| Formula | Case | Functional | Remark | Result |
|---|---|---|---|---|
| O vacancy with added H near the amorphous Al2O3/amorphous SiO2 interface | a-Al2O3 side of interface 1, d = 2.6 Å | DFT-r2SCAN | one site in one model; the glass itself may hold the carrier; includes a wider rearrangement of the stack; an unsure charge correction; the same calculation in HSE06 missed its lab check | +1/-1 trap level above the valence band edge of amorphous Al2O3 3.80 eV |
| interstitial C near the interface of Al2O3 on 4H-SiC(0001) | 3.6 Å into the 4H-SiC from interface 2, the C face, (000-1), of 4H-SiC against Al2O3, bonded to 1 C + 3 Si at charge +2, bonded to 1 C + 3 Si at charge -2 | DFT-HSE06 | one site in one model; a metastable level; includes a wider rearrangement of the stack; not converged with the cell's size; this method missed its lab check | +1/0 trap level above the valence band edge of amorphous Al2O3 3.39 eV; E_CBM(a-Al2O3) − ε(+1/0) 2.05 eV |
| near-interface O interstitial at Al2O3 on Al0.25Ga0.75N(0001) | 4.8 Å into the Al0.25Ga0.75N from interface 1, the Ga face, (0001), of Al0.25Ga0.75N against Al2O3, bonded to 2 Al + 2 Ga at charge +2, bonded to 3 Al at charge -2 | DFT-HSE06 | one site in one model; a metastable level; includes a wider rearrangement of the stack; the defect moves or rebonds away from this site; this method missed its lab check | +1/0 trap level above the valence band edge of amorphous Al2O3 1.17 eV; E_CBM(a-Al2O3) − ε(+1/0) 4.26 eV; thermodynamic charge-state transition energy (0/-1) from the valence band top of Al0.25Ga0.75N 3.67 eV; trap level (0/-1) below E_C of Al0.25Ga0.75N 0.04 eV; 0/-1 trap level above the valence band edge of amorphous Al2O3 3.88 eV; E_CBM(a-Al2O3) − ε(0/-1) 1.56 eV |
| vacant As site near the interface of Al2O3 with As-terminated In0.5Ga0.5As(001) | d = 3.8 Å from interface 1 on the In0.5Ga0.5As side, upper In0.5Ga0.5As (001) face with As termination contacting Al2O3, 2×Ga + 2×In coordination | DFT-HSE06 | one site in one model; one charge is only metastable; includes a wider rearrangement of the stack; this method missed its lab check | +2/+1 trap level above the valence band edge of amorphous Al2O3 3.37 eV; E_CBM(a-Al2O3) − ε(+2/+1) 2.07 eV; thermodynamic charge-state transition energy (+1/0) from the valence band top of In0.5Ga0.5As 0.59 eV; trap level (+1/0) below E_C of In0.5Ga0.5As -0.07 eV; +1/0 trap level above the valence band edge of amorphous Al2O3 4.66 eV; E_CBM(a-Al2O3) − ε(+1/0) 0.78 eV |
| interstitial H near the interface of amorphous Al2O3 on SnO(001) | on the a-Al2O3 side, 4.9 Å from interface 2, bonds: 1 O at charge +1, 2 Al at charge -1 | HSE06+D3(BJ) | one site in one model; one charge is only metastable; its depth differs with its charge; this method missed its lab check | 0/-1 trap level above the valence band edge of amorphous Al2O3 2.32 eV; E_CBM(a-Al2O3) − ε(0/-1) 3.11 eV |